First-principles data

compound; case; theory; remark; Co 2p3/2 core-level shift with respect to the substrate line [eV]; initial-state component of the Co 2p3/2 binding energy shift with respect to the substrate line [eV]; Co 2p3/2 final-state shift vs. the substrate line [eV]
adsorbate-free Co(0001); "surface Co atom (bonded to 9 Co, and to C and O of the adsorbate; level with the adsorbate-free surface's top heavy atom; one of 3 alike) beside intact adsorbed tricarbonyl(1,3-cyclohexadiene)ruthenium, adsorbate coverage of 1.19 per nm²"; r2SCAN ΔSCF on r2SCAN+rVV10 geometries; "its lab check passed, but had no case like this; about the mean of a spin-split line"; -0.05; -0.11; 0.06